orthorhombic GaIn4B2Sb7 (Imm2, orthorhombic) was studied in MACE-MPA-0 (machine-learned potential), where its V/N equals 29.4 Å³ per atom.